Calculated properties

With r²SCAN, we obtain for Ag2VPO6 (C2/m) (+2% biaxial strain in the (010) plane, other dimensions held) an E_strain of 4.568 meV atom⁻¹ and an average in-plane stress (tensile positive) of 2.838 GPa.
With PBEsol, we obtain for rhombohedral KTlPb2Br6 (R3, No. 146) a C13 of 17.78 GPa, a C33 of 20.40 GPa, a C44 of 7.30 GPa, a ν_H of 0.390, a v_L (polycrystal) of 2.308 km s⁻¹ and a v_t (polycrystal) of 0.980 km s⁻¹.
Calculations on rhombohedral BaBi2Al2O7 (R32, No. 155) with HSE06 yield an a of 5.524 Å, a length of lattice vector c of 24.28 Å, a volumetric mass density of 5.600 g/cc, a mean distance to the closest neighbouring atom of 1.890 Å, a min. Bi–1NN distance of 2.057 Å and a longest Bi bond length in the first coordination shell of 2.057 Å.
With PBEsol+D3(BJ), we obtain for ZnIn2SnSb4 (I-42m) a mean atomic volume of 31.7 Å³/atom.
With r²SCAN, we obtain for chalcopyrite ZnSiSb2 a mean atomic volume of 27.5 Å³/atom.
With r²SCAN, we obtain for AcBr2I (Cmcm) a v_t (polycrystal) of 1.538 km s⁻¹ and a Θ_D (elastic) of 156.2 K.
With PBEsol, we obtain for NbRh3 (Pm-3m) (+3% biaxial strain in the (110) plane, other dimensions held) (remark: without LO-TO splitting) a top zone-centre optical mode of 210 cm-1.
Calculations on orthorhombic MnFeInGa (Pmmm, No. 47) with PBEsol yield a magnetization M of 1.15 μB/atom.
Calculations on SrPd2Al (Pmmn) with N12 yield a mean atomic volume of 21.4 Å³/atom.
Calculations on tetragonal BaSrZr2O6 (I-42m, No. 121) with AM05 yield a relative permittivity ε_r (electronic contribution, averaged over directions) of 4.792, an isotropically averaged refractive index n(λ → ∞) of 2.189 and a birefringence (n_e − n_o) of 0.027.
With MACE-MPA-0 (machine-learned potential), we obtain for triclinic CuAgGa2S2Se2 (P1, No. 1) a lowest Γ-point phonon frequency excluding acoustic modes (imaginary reported as negative) of 48.70 cm-1.
With PBEsol+DMFT, we obtain for RuO2 (P42/mnm) (+1.12% shear strain between [100] and [001]) a highest long-lived on-site d-electron moment in the paramagnetic (PM) phase of 0.663 Bohr magnetons, a max. instantaneous d moment of 1.664 Bohr magnetons and a quasiparticle mass enhancement 1/Z of 1.685.